DFT results

We ran DFT (PBEsol) on monoclinic Ta₂Nb₄As₃Bi₃ [Cm] and found that its density of states N(E) averaged over approximately EF ± 0.4 eV is 0.408 states/eV per atom.
When tetragonal RuMoS₄Cl [P4/nmm] is calculated with hybrid DFT (HSE06), the density of states N(E) averaged over approximately EF ± 0.4 eV is 0.452 states/eV per atom.